Computed values

[LAK] ordered ScTa₀.₅Nb₀.₅O₄ (C2): calculated band gap = 3.86 eV